First-principles data

| crystal | space group | system | theory | remark | MLIP-based BTE lattice thermal conductivity along c at 300 K [W/(m K)] |
|---|---|---|---|---|---|
| Dy2MnTcO6 | P21/c | temperature: 300 | Boltzmann equation in PET-OMat, on a structure that the potential relaxed and DFT didn't | without scattering by spins | 2.10 |
| AuAsO4 | C2/c | temperature: 300 | Boltzmann equation in PET-MAD, on a structure that the potential relaxed and DFT didn't | - | 7.54 |